r²SCAN, against HSE06's band edges predicts that cobalt on the aluminum site (CoAl) in wurtzite aluminum nitride (No. 186) has a defect donor level below the conduction band edge of 4.42 eV, an acceptor level above the VBM of 2.52 eV and an energy separation between the deepest defect level and the nearest band edge of 2.52 eV.

r²SCAN, against HSE06's band edges gives Co on Ga's site in wurtzite GaN (P63mc) a defect donor level below the conduction band edge of 2.53 eV, an acceptor level above the VBM of 1.87 eV and an energy separation between the deepest defect level and the nearest band edge of 1.33 eV.